DFT results

4H-silicon carbide (P63mc), Mg_Si-P_C associate, 4H polytype, q = +2, S = 3/2, C(k)–Si(k) pair, ≈C_3v
functional: r²SCAN on HSE06 geometries
total net spin on carbon atoms: 2.52 electrons
total net spin on magnesium atoms: 0.13 electrons
total net spin on phosphorus atoms: 0.20 electrons
total net spin on silicon atoms: 0.14 electrons